Calculated properties

Compound; Symmetry; Case; Theory; Remark; Result
Ag4TiSe4; I-42m, no. 121; -; r2SCAN+SOC; The undoped crystal's own electrons and holes change the coefficient by 10 μV/K or more up to 10¹⁸ per cm³ at 900 K, and the second set's often at heavier doping and lower temperature too. Those values hang on the gap, and on giving electrons and holes the same relaxation time. r2SCAN usually makes a gap too narrow. HSE06 gives these bands a gap of 1.92 eV; Seebeck coefficient S (undoped, DOS scattering, 600 K) 175 μV K⁻¹
SrCrF6; R-3, no. 148; -; r2SCAN+SOC; -; "magnetocrystalline anisotropy constant -0.50 MJ/m³; E_MAE -0.37 meV per magnetic atom"
IrVI6; P-31m, no. 162; -; r2SCAN+U+rVV10; -; "iridium electric field gradient (V_zz) 5.28 ×10²¹ V/m²; EFG asymmetry parameter η at the Ir site 0.01; Ir quadrupolar coupling magnitude 104 MHz; highest pure quadrupole resonance frequency of iridium 52.1 MHz"
rhombohedral LaAlO3; R-3c, no. 167; silicon–hydrogen complex (Si_Al–H_i); HSE06; Si_Al–H_i(+2) is lower with its parts further apart; "metastable (2+/+) double donor level above the valence band 5.12 eV; metastable (2+/+) double donor level below the conduction band 0.35 eV"
MgGaAs; C2, no. 5; -; r2SCAN shifted to the HSE06 gap; -; "theoretical blueshift of the absorption onset from the bandgap 0.20 eV; direct optical absorption coefficient α at λ = 589 nm 16 per μm"
titanite-type CaAlSiO4F; -; substitutional sulfur impurity at the fluorine site (S_F), under the most favorable growth conditions for the defect; r2SCAN with HSE06 band edges; further charges may be stable; E_f(q = +2, E_F = E_VBM) 0.99 eV
ZrO2; Pca21; interstitial Ti, in the growth that favours it most; r2SCAN with HSE06 band edges; further charges may be stable; E_f(q = +1, E_F = E_VBM) -0.52 eV
Ba4TiN4; P-1, no. 2; substitutional niobium impurity at the titanium site (Nb_Ti), atomic chemical potentials pinned by the products of host decomposition; r2SCAN with HSE06 band edges; further charges may be stable; defect formation enthalpy with the Fermi energy at midgap -0.35 eV
LaMn2C2; I4/mmm, no. 139; -; r2SCAN+SOC; -; "orbital moment of La for c-axis magnetisation -0.016 μB; orbital moment of Mn for c-axis magnetisation 0.024 μB; orbital magnetic moment of lanthanum with spins along the a axis -0.012 μB; orbital magnetic moment of manganese with spins along the a axis 0.016 μB"
Gd6IrO12; R-3, no. 148; -; r2SCAN; -; "Ir quadrupolar coupling magnitude 163 MHz; highest pure quadrupole resonance frequency of iridium 81.3 MHz"
Ca3Au2Ga7; R-3m, no. 166; -; r2SCAN; -; "gold electric field gradient (V_zz) -8.97 ×10²¹ V/m²; EFG asymmetry parameter η at the Au site 0.00; Au quadrupolar coupling magnitude 119 MHz; highest pure quadrupole resonance frequency of gold 59.3 MHz"
Rb2NiAuBr6; I4/mmm; 197Au Mössbauer spectrum; r2SCAN+rVV10; -; "QS(Au) 0.04 mm/s; gold electric field gradient (V_zz) 0.36 ×10²¹ V/m²; EFG asymmetry parameter η at the Au site 0.00"
Ca4PtGe3; Pmm2, no. 25; -; r2SCAN; -; "platinum electric field gradient (V_zz) 13.0 ×10²¹ V/m²; EFG asymmetry parameter η at the Pt site 0.63"
NbMnNiIr; Pmmm, no. 47; -; r2SCAN+SOC; -; "magnetocrystalline anisotropy constant 1.94 MJ/m³; E_MAE 0.67 meV per magnetic atom; μ₀H_K 8.3 T"
LaIrPH; P4/nmm; -; r2SCAN; -; "iridium electric field gradient (V_zz) -8.46 ×10²¹ V/m²; EFG asymmetry parameter η at the Ir site 0.00"
bixbyite In2O3; Ia-3, no. 206; substitutional sulfur impurity at the oxygen site (S_O), under the most favorable growth conditions for the defect; r2SCAN with HSE06 band edges; further charges may be stable; "E_f(q = +3, E_F = E_VBM) -1.57 eV; E_f(q = +2, E_F = E_VBM) -1.42 eV; E_f(q = +1, E_F = E_VBM) 0.41 eV; E_f(q = 0, E_F = E_VBM) 1.56 eV"
RhPt2Zn; P4/mmm, no. 123; -; r2SCAN; -; "platinum electric field gradient (V_zz) -8.14 ×10²¹ V/m²; EFG asymmetry parameter η at the Pt site 0.09"
MgRhAsO6; P-31c, no. 163; -; r2SCAN+SOC; -; "magnetocrystalline anisotropy constant -0.12 MJ/m³; E_MAE -0.068 meV per magnetic atom"
YIr2In5; Immm, no. 71; 193Ir Mössbauer resonance; r2SCAN; -; "QS(Ir) 2.75 mm/s; iridium electric field gradient (V_zz) 17.5 ×10²¹ V/m²; EFG asymmetry parameter η at the Ir site 0.33"
Rb2PdF6; P6_3mc, no. 186; -; r2SCAN; -; "one-dimensional r.m.s. amplitude of vibration of rubidium atoms at 298 K 0.140 angstrom; one-dimensional r.m.s. amplitude of vibration of palladium atoms at 298 K 0.112 angstrom; one-dimensional r.m.s. amplitude of vibration of fluorine atoms at 298 K 0.152 angstrom"
CaO2; I4/mmm, no. 139; electron transport; HSE06+SOC; -; "absolute Seebeck coefficient S(T = 900 K) at doping level N = 1e+18 cm⁻³ -738 μV K⁻¹; absolute Seebeck coefficient S(T = 900 K) at doping level N = 1e+19 cm⁻³ -541 μV K⁻¹; absolute Seebeck coefficient S(T = 900 K) at doping level N = 1e+20 cm⁻³ -352 μV K⁻¹; absolute Seebeck coefficient S(T = 900 K) at doping level N = 1e+21 cm⁻³ -204 μV K⁻¹"
Sr2SnMoO6; P2_1/c, no. 14; -; r2SCAN; -; "Mo-projected spin moment magnitude from a calculation with spin-orbit coupling 1.06 μB; total spin magnetization with SOC 2.00 μB per formula unit"
AgMgMnCl6; P-31c; -; HSE06; -; theoretical electronic band gap 0.19 eV
Eu2(CN2)Cl2; C2/m, no. 12; -; r2SCAN+SOC; -; "magnetocrystalline anisotropy constant 0.23 MJ/m³; E_MAE 0.10 meV per magnetic atom"
CuGa₂AsTe₂; No. 119; substitutional neodymium on the copper site; HSE06; "further charges may be stable; 4f levels left out"; "(2+/0) transition level above the valence band 0.63 eV; (2+/0) transition level below the conduction band 0.31 eV"
MgIr3(SO4)6; R3, no. 146; -; r2SCAN; -; N(E_F) with SOC 0.36 per eV per atom
Pd6Au2Ga; P42/mnm; -; r2SCAN; -; "gold electric field gradient (V_zz) -4.81 ×10²¹ V/m²; EFG asymmetry parameter η at the Au site 0.27; Au quadrupolar coupling magnitude 63.6 MHz; highest pure quadrupole resonance frequency of gold 32.2 MHz"
Ba3Pd4Au4; I-43m; -; r2SCAN; -; "gold electric field gradient (V_zz) -31.2 ×10²¹ V/m²; EFG asymmetry parameter η at the Au site 0.00; Au quadrupolar coupling magnitude 412 MHz; highest pure quadrupole resonance frequency of gold 206 MHz"
Zn2SnO4(001) (Imma) [spinel (100)]/GeO2(110) (P4_2/mnm) interface; -; -; r2SCAN+rVV10; -; "work per unit area to separate the interface into two free surfaces 1.24 J/m2; interfacial dipole -1.93 eV"
Fm-3m PbF2(111) on P-3m1 ZrS2(0001); -; -; r2SCAN+rVV10 with HSE06 band edges; this method missed its lab check; ΔE_c (film relative to the substrate) 3.42 eV
ZrFe2SiC; Cmcm, no. 63; -; r2SCAN+SOC; -; "Fe orbital moment for magnetization along the b axis 0.052 μB; orbital magnetic moment of iron with spins along the a axis 0.034 μB"
junction between Sn0.09375Si0.90625 and Ge on Si0.25Ge0.75(001); -; -; HSE06+SOC; the electron barrier from the first layer into the second missed its lab check; theoretical band gap of the first layer 0.804 eV